Calculated properties

At the r2SCAN level, cleavage along the (111) plane of strontium difluoride (SrF2) (space group No. 225) (fluorite structure, cleaved between atomic layers 1.67 Å apart, both surfaces F-terminated) shows an unrelaxed separation energy at an opening displacement of 1.05 Å of 0.626 J m-2, an unrelaxed separation energy at an opening displacement of 1.4 Å of 0.740 J m-2, an unrelaxed separation energy at an opening displacement of 1.9 Å of 0.824 J m-2, an unrelaxed separation energy at an opening displacement of 2.6 Å of 0.868 J m-2, an unrelaxed separation energy at an opening displacement of 3.6 Å of 0.883 J m-2 and a decohesion energy for complete rigid separation of 0.888 J m-2.
At the HSE06-D3(BJ)//r2SCAN+rVV10 level, the reaction O-H* + ZrCl4 → O-ZrCl3* + HCl (first ligand exchange) on amorphous InGaZnO4 with 6.9 OH per nm² (1.16 nm² cell) (remark: r2SCAN+rVV10 missed its lab check on barriers; a higher saddle may lie on the way; one patch of a glass that a learned potential made; other bonds change too) shows an Ea (from the adsorbed state) of 1.44 eV, a saddle-point energy relative to the reactant asymptote of -1.71 eV, a back-reaction barrier from the surface-bound products of 0.10 eV and an overall barrier Eb (biggest climb from any state to a downstream state, up to and including desorption) of 1.67 eV.
At the ωB97M-V with measured sublimation enthalpies and rev-vdW-DF2's formation energy of the solid level, the reaction 1/2 [CoCl2]2(g) + 5/3 SiH3N(CH3)2(g) → CoSi(s) + 2/3 SiCl3N(CH3)2(g) + CH3NCH2(g) + 3 H2(g) (remark: this method missed its lab check) shows an enthalpy of reaction at 298 K of -2.05 eV.
At the binary-encounter-Bethe (BEB) theory on G0W0 levels//ωB97X-D3(BJ) level, gaseous Zr(MeCp) (name: (methylcyclopentadienyl)zirconium) (remark: not checked against measurements; a ground state's spin is unsure) shows an electron-impact TICS at 50 eV of 23.2 Å², an electron-impact TICS at 70 eV of 23.4 Å², an electron-impact TICS at 100 eV of 22.0 Å², an electron-impact TICS at 200 eV of 16.7 Å², an electron-impact TICS at 500 eV of 9.56 Å² and an electron-impact TICS at 1000 eV of 5.73 Å².
At the ωB97M-V//ωB97X-D3(BJ) level, the gas-phase reaction of Ru(CO)4 with HF giving the oxidative-addition product RuHF(CO)4 (remark: this method missed its lab check on activation energies) shows an activation enthalpy at 298 K relative to the separated reactants on the singlet surface of 55.9 kJ mol⁻¹.
At the r2SCAN on HSE06 geometries level, F on O's site next to Zn on Al's site in α-Al2O3 (space group R-3c) (charge +1, spin 1/2, about C1 symmetry, nucleus: Al with 6 O at 1.85 to 1.95 Å, 1.95 Å from the atom with the most spin) (remark: the isotropic part lacks core polarization) shows a ²⁷Al isotropic hyperfine coupling constant of -13.3 MHz and an axial part b of the aluminum-27 hyperfine interaction (A∥ = A_iso + 2b) of 0.64 MHz.
At the r2SCAN molecular dynamics level, the recoil ejection of Al from the surface of AlN(0001) carrying 3 F per 4 outermost Al (outward kick perpendicular to the surface on the Al atom (3 Al-N plus 2 Al-F surface bonds, 1.69 Å below the top atom), 1.00 nm² supercell at 0 K, one trajectory after 18.23 eV recoil) shows a local magnetic moment in the atomic spheres of the Al at 41.78 fs of 0.00 μ_B, a local magnetic moment in the atomic spheres of the Al at 48.82 fs of 0.00 μ_B, a local magnetic moment in the atomic spheres of the Al at 58.16 fs of 0.00 μ_B, a local magnetic moment in the atomic spheres of the Al at 68.61 fs of 0.02 μ_B and a local magnetic moment in the atomic spheres of the Al at 80 fs of 0.07 μ_B.
At the r2SCAN+rVV10 on rescaled rev-vdW-DF2 geometries level, subsurface interstitial N under the Rh(100) surface (the most weakly bound atom of an adsorbed layer of 10.4 N atoms/nm² (6 per cell), with the others left on the surface, most stable site 2.15 to 4.3 Å deep) (remark: the same calculation in rev-vdW-DF2 missed its lab check on pure metals; reference state: metastable, as a structure with two adatoms bonded lies lower) shows an energy relative to adsorbed N of 0.36 eV.
According to r2SCAN+rVV10, the band of the torsion of OH bonded to Si (one mode per cell) at the reacting site before the step O-Hf(C5H5)2Cl* + H2O → O-Hf(C5H5)2(OH)* + HCl (earlier: HfCp2Cl2 binds at O-H and loses Cl as HCl) on (101) surface of α-cristobalite SiO2 with 4.9 Q³ silanols/nm² (simulation cell of 1.6 nm²) (remark: such values missed their lab check in r2SCAN+rVV10; less sure, as it couples to atoms that were held) has a harmonic vibrational frequency of 504 1/cm and a harmonic frequency of the deuterated isotopologue (D replacing H) of 369 1/cm.
At the PBEsol level, randomly placed As atoms on W sites in W (space group Im-3m) (3.0 per 100 lattice sites) shows a typical spacing from one arsenic atom to the closest other arsenic atom of 5.32 Å, a typical dNN(As→W) of 2.72 Å and a typical spacing from one tungsten atom to the closest other tungsten atom of 2.71 Å.
At the harmonic transition-state theory on optB88-vdW//rev-vdW-DF2 level, CH3NH* → CH3N* + H* on the Al-terminated D0₂₃ ZrAl3(110) surface (remark: the same calculation in rev-vdW-DF2 missed its lab check on barriers) shows a lg(k_fwd/s⁻¹) at 200 °C of 0.5, a lg(k_fwd/s⁻¹) at 300 °C of 2.7, a lg(k_fwd/s⁻¹) at 400 °C of 4.3 and a common logarithm of the rate constant of the back reaction in s⁻¹ per site, at 300 °C and unit coverages of 2.8.
According to ωB97M-V//ωB97X-D3(BJ), the reactant complex of the gas-phase ligand exchange Al(CH3)2Cl + Si(CH3)3(N(CH3)2) → Al(N(CH3)2)(CH3)Cl + Si(CH3)4 (singlet) (remark: not checked against measurements) has a ΔH_298 with respect to the isolated reactants of -121.4 kJ mol⁻¹.
According to r2SCAN+rVV10//rev-vdW-DF2, the reaction of gaseous HfBr4 with 2 SiH4(g) to give solid HfSi2, 2 H2(g) and 4 HBr(g) (remark: this method missed its lab check, putting depositions too far uphill) has an electronic energy of reaction of 3.73 eV, a thermodynamic driving force as ΔG of reaction at 200 °C, each gas at 1 bar of 1.98 eV, a thermodynamic driving force as ΔG of reaction at 300 °C, each gas at 1 bar of 1.65 eV and a thermodynamic driving force as ΔG of reaction at 400 °C, each gas at 1 bar of 1.31 eV.
According to r2SCAN, an O atom (bonded to 4 Zn; 3.33 Å from the defect) (the lower in coupling of 2 such) at an O vacancy (charge 0; the missing O was bonded to 1 In and 3 Zn; nearest metals Zn at 1.7 Å, Zn at 1.7 Å, Zn at 1.7 Å, In at 2.5 Å and In at 3.4 Å) in amorphous indium zinc oxide with an atomic In:Zn ratio of 1:5 (remark: such values missed their lab check; a learned potential made the glass) has an electric quadrupole coupling constant C_Q of the O-17 nucleus of 0.98 MHz and a quadrupole asymmetry parameter η of 0.47.
At the r2SCAN+rVV10 level, Zn0.67Mg0.33O:S (wurtzite, 2.08% of anion sites substituted) (σ = 0, single SQS configuration, Zn32Mg16O47S) shows a mean u parameter of 0.3833.
At the DD-PBE0 on HSE06 geometries level, the Ca_{Sn} defect in rutile tin(IV) oxide (charge -1, spin 1/2, about Cs symmetry, nucleus: Sn with 6 O at 2.05 to 2.07 Å, 4.72 Å from the atom with the most spin, mean of 2 alike) shows a spin-up minus spin-down electron count in the atom's Voronoi cell of 0.000 electrons.